First-principles data

formula, symmetry, method, result
La2Pd3ZnGa4, P-4m2, r2SCAN, unscreened plasma energy of free electrons 4.40 eV; least unscreened plasma energy over polarisations 3.33 eV; lowest plasmon 12.79 eV; plasmonic quality −ε1/ε2 at 633 nm 0.59; sunlight absorbed by an opaque piece 35 %; daylight through a 10 nm film 34 %
Ag2P3, C2/m, r2SCAN, mean Bader basin volume (Ag) 20.9 Å³; mean Bader basin volume (P) 18.7 Å³
jarosite-type NaV3(SO4)2(OH)6, -, r2SCAN+U, electron effective mass 7.30 electron masses
CuNi(SO4)2, P2_1/c, r2SCAN+U, volume 11.3 Å³ per atom
CaGeSe2, Pm, r2SCAN+rVV10, elastic constant (C46) 2.4 GPa
NiPdTe4, P2/m, r2SCAN+rVV10, mean Bader charge (Ni) 0.09 e; mean Bader charge (Pd) -0.18 e; mean Bader charge (Te) 0.02 e
Y4IrTe, Pnma, r2SCAN, formation energy -0.92 eV per atom
BaSrCuGe3, Fmmm, r2SCAN, interband ε2 (3 eV) 11; interband ε2 (5 eV) 7.4
L12 LiAl3, -, r2SCAN, absorption of a small sphere in water (400 to 700 nm) 6.1 μm²/μm³; absorption of a small sphere in water (700 to 1350 nm) 2.5 μm²/μm³
CsScMo2O8, P-3m1, r2SCAN, field gradient Vzz (Cs) -4.41 ×10²¹ V/m²; field gradient's asymmetry (Cs) 0.00; quadrupole coupling size (Cs) 0.366 MHz; highest NQR line (Cs) 0.078 MHz; field gradient Vzz (Sc) -0.66 ×10²¹ V/m²; field gradient's asymmetry (Sc) 0.00
CaYRhPt, F-43m, r2SCAN, interband ε2 (0.5 eV) 134; interband ε2 (0.75 eV) 61; interband ε2 (1 eV) 35; interband ε2 (1.25 eV) 21; interband ε2 (1.5 eV) 14; interband ε2 (2 eV) 8.7
Nb3TeI4Cl3, P3m1, r2SCAN+rVV10, field gradient Vzz (Cl) -5.22 ×10²¹ V/m²; field gradient's asymmetry (Cl) 0.08; quadrupole coupling size (Cl) 10.3 MHz; highest NQR line (Cl) 5.17 MHz
La6RhIr2Au, R3, r2SCAN, calculated band gap with spin-orbit coupling 0.00 eV
AgMg2GaTe4, I-42m, r2SCAN+rVV10, mean Bader charge (Ag) 0.16 e; mean Bader charge (Mg) 1.60 e; mean Bader charge (Ga) 0.75 e; mean Bader charge (Te) -1.03 e
MgCrRh2, P4/mmm, r2SCAN, formation energy -0.30 eV per atom
Ba2SmOsO6, Fm-3m, r2SCAN, "electrons per atom (filled shells, Ba 5p) 5.9; band centre from the valence band top (filled shells, Ba 5p) -12.50 eV; electrons per atom (filled shells, Sm 5d) 1.4; band centre from the valence band top (filled shells, Sm 5d) -3.93 eV; electrons per atom (filled shells, Os 5d) 5.2; band centre from the valence band top (filled shells, Os 5d) -4.51 eV"